- 3-atom W cluster on the bare m-HfO2(-111) surface, unreacted with the surface: r2SCAN+rVV10 (remark: this method missed its lab check; rests on an intact structure that is metastable against reacting with the surface; the flat form isn't level) energy of the heaped or upright form less the flat-lying form 0.52 eV
- 4-atom palladium nucleus on the surface of monolayer WSe2, unreacted with the surface: rev-vdW-DF2 (remark: the same calculation in r2SCAN+rVV10 missed its lab check) energy of the heaped or upright form less the flat-lying form -0.24 eV
- a 2-atom Ni cluster on TiN(111), with a full layer of O in the places of the next N, unreacted with the surface: RPBE (remark: the same calculation in r2SCAN+rVV10 missed its lab check; rests on an intact structure that is metastable against reacting with the surface; an idealized termination) energy of the heaped or upright form less the flat-lying form 0.30 eV
- 5-atom Ag cluster on the clean buckled-dimer Si(100)-p(2×2) surface, unreacted with the surface: r2SCAN+rVV10 (remark: this method missed its lab check) energy of the heaped or upright form less the flat-lying form 1.14 eV